Calculated properties

CuCdCr4O8 in I-4m2 was studied in r²SCAN+U, where its electron effective mass mn* (density of states) equals 9.7 mₑ, its Nc at 300 K equals 7.6e+20 cm^-3, its separation between the lowest conduction band and the next one of the same spin equals 2.43 eV, its hole effective mass mh* equals 7.6 mₑ, its density of states effective mass of holes equals 9.9 mₑ and its effective density of states in the valence band at 300 K equals 7.9e+20 cm^-3.